Computed values

Within PBEsol, MnFe3Ni2 in P4mm, #99 is found to have an energy of formation of 0.12 eV per atom. BaHfAs2 in R-3m, #166 was studied in PET-OMat-S (machine-learned potential), where its energy of formation equals -1.03 eV per atom. Within HSE06, Rh4PtGa5 in P4/mmm (remark: doubtful: it includes the strain energy of another functional's geometry) is found to have an energy of formation of -0.86 eV per atom. Mg2Cd3SeTe4 in R3m, #160 was studied in PBEsol, where its energy of formation equals -0.59 eV per atom. Within r2SCAN, delafossite copper gallium oxide in R-3m, #166 is found to have an energy of formation of -1.51 eV per atom. Ti5NbTa2C6 in Amm2, #38 was studied in PET-OMAD-S (machine-learned potential), where its energy of formation equals -0.81 eV per atom. Hf4NbVGe4 in P4/m, #83 was studied in PET-OMat-S (machine-learned potential), where its energy of formation equals -0.64 eV per atom. Ca3PbCu4As4F4 in I4mm, #107 was studied in LDA (remark: doubtful: it includes the strain energy of another functional's geometry), where its energy of formation equals -1.64 eV per atom. Within r2SCAN, CsSnBiI6 in P-31c, #163 (remark: doubtful: it includes the strain energy of another functional's geometry) is found to have an energy of formation of -0.96 eV per atom. Pt2PdTe6 in P-31m, #162 was studied in rVV10, where its energy of formation equals -0.33 eV per atom. A sheet of BiSb3Se4Te2 in Cm, #8 (1-layer) was studied in r2SCAN+D3(BJ), where its energy of formation equals -0.18 eV per atom. Within r2SCAN, copper germanium sulfide in Imm2, #44 is found to have an energy of formation of -0.43 eV per atom. Experimentally, Cu2GeS3 (Cc) has a formation enthalpy of -226 kJ/mol (298 K, EMF). YRuSi in P4/nmm was studied in PBEsol, where its energy of formation equals -0.86 eV per atom. Within PBEsol, K2PdH6 in Fm-3m, #225 is found to have an energy of formation of -0.29 eV per atom. Within vdW-DF-C09, MnFe6Pt3Ni4 in P4mm, #99 is found to have an energy of formation of -0.06 eV per atom. Within r2SCAN+D3(BJ), Bi4Se7S in Cm, #8 is found to have an energy of formation of -0.35 eV per atom. Within LDA, Sr2MgSb2 in Cmc21, #36 (remark: doubtful: it includes the strain energy of another functional's geometry) is found to have an energy of formation of -0.96 eV per atom. A sheet of Bi2OS2 in C2/m, #12 (1-layer) was studied in LDA (remark: doubtful: it includes the strain energy of another functional's geometry), where its energy of formation equals -0.68 eV per atom. Within PBEsol, Zn6SSe2Te3 in P3m1, #156 is found to have an energy of formation of -0.52 eV per atom. Co3Ni5 in P2/m, #10 was studied in rev-vdW-DF2 (remark: doubtful: it includes the strain energy of another functional's geometry), where its energy of formation equals 0.00 eV per atom. Within PET-OMat-S (machine-learned potential), BaSr2Zn4 in Immm, #71 is found to have an energy of formation of -0.21 eV per atom. CdHg2S3 in Imm2 was studied in MACE-MPA-0 (machine-learned potential), where its energy of formation equals -0.30 eV per atom. ZrTi5Co4Si6 in Amm2, #38 was studied in BEEF-vdW (remark: doubtful: it includes the strain energy of another functional's geometry), where its energy of formation equals -0.75 eV per atom. HfZr2Cu in P4/mmm, #123 was studied in r2SCAN+D3(BJ)-ATM+SOC (remark: doubtful: it includes the strain energy of another functional's geometry), where its energy of formation equals -0.09 eV per atom. Within HSE06, half-Heusler VRuSb (remark: doubtful: it includes the strain energy of another functional's geometry) is found to have an energy of formation of -0.44 eV per atom. Within HSE06, Ba2MgGa7 in P-4m2, #115 is found to have an energy of formation of -0.46 eV per atom. InAlTeS2 in Cm was studied in r2SCAN+D3(BJ), where its energy of formation equals -0.82 eV per atom. PbBPO5 in P3221 was studied in optB86b-vdW (remark: doubtful: it includes the strain energy of another functional's geometry), where its energy of formation equals -2.29 eV per atom. Within PET-OMat-S (machine-learned potential), La2AgAuGa4 in Amm2, #38 is found to have an energy of formation of -0.60 eV per atom. Ti2Pt6Cu3Ag in Cm, #8 was studied in PET-OMAD-S (machine-learned potential), where its energy of formation equals -0.54 eV per atom. Within HSE06, hexagonal Ga2S3 in P61 is found to have an energy of formation of -0.79 eV per atom. Experiment gives Ga2S3 (Cc) a formation enthalpy of -516.3 kJ/mol (298 K). Hf2TiS3Se3 in R3, #146 was studied in MS2 (remark: doubtful: it includes the strain energy of another functional's geometry), where its energy of formation equals -1.45 eV per atom.